According to r2SCAN, the (112) surface of Mn4GaAl3 [Pmmm] (ending in Mn4GaAl3 over Mn4GaAl3) has an average surface stress (f<sub>xx</sub> + f<sub>yy</sub>)/2 (positive in tension) of 0.6 N/m. According to r2SCAN, the (01-12) facet of 1:2 ordered perovskite barium calcium niobate (terminated by half a layer of O, with BaNb beneath) has a surface relaxation Δz of the outer O atoms (relative to the slab center, outward positive) of 0.31 angstrom. At the r2SCAN with HSE06 band edges level, an Al-for-Ti substitution (Al<sub>Ti</sub>) in barium pentatitanate [P2<sub>1</sub>/c, No. 14] (crystallographic site 4e at (0.49, 0.17, 0.07), synthesis conditions most favoring the defect) (remark: further charges may be stable) shows a defect formation energy at the valence band maximum (q = -1) of 2.52 eV. According to HSE06, the (10-1) facet of Ca<sub>2</sub>ZrTiGe<sub>2</sub>O<sub>10</sub> [P-1, No. 2] (Ca-terminated, with O beneath, from the bulk band edges) has an electron affinity of 2.38 eV. At the HSE06 level, the (001) facet of titanium tin oxide (TiSn<sub>3</sub>O<sub>8</sub>) [Immm, No. 71] (terminated by 2 O, with TiSn<sub>3</sub>O<sub>4</sub> beneath, from the bulk band edges) shows an IP of 8.58 eV. At the HSE06 level, H in an interstitial position (H<sub>i</sub>) in cadmium zinc selenide (CdZnSe<sub>2</sub>) [I-42d, No. 122] shows a charge-state transition level (+/-) referenced to the VBM of 1.69 eV and a charge-state transition level (+/-) under the CBM of 0.21 eV. According to HSE06, a substitutionally disordered alloy of CuSc<sub>0.767</sub>Al<sub>0.233</sub>O<sub>2</sub> [R-3m, No. 166] has a band gap from the valence band maximum to the conduction band edge near k = (0.46, 0, 1.02) of 3.60 eV, a band gap to the lowest conduction state at the zone centre (Γ) of 3.82 eV and a band gap from the valence band maximum to the conduction band edge near k = (0.42, 0.13, 0.89) of 3.84 eV. According to r2SCAN, the (011) facet of magnesium pyrovanadate [C2/c, No. 15] (terminated by 2 O, with O beneath, from the bulk band edges) has an IP of 8.53 eV.